Simulation summary

Compound  Space group  Method  Magnetic moment [μ_B/atom]
VFeRbS4  I-4  DFT-r2SCAN  0.00
ZnLiTeCl  Pca2_1  r²SCAN+D4  0.00
niobium oxydibromide (NbOBr2)  P-1  r²SCAN+rVV10  0.00
Lu4B2O9  P2_1/c  PBE0  0.00
Ca2TlI5  Cc  DFT-PBE  0.00
NiY2KO5  Immm  r²SCAN+U  0.11
Cu3Ac3As4  C2/m  r²SCAN+rVV10  0.00
Cs2Li4IrO6  P-3m1  DFT-r2SCAN  0.00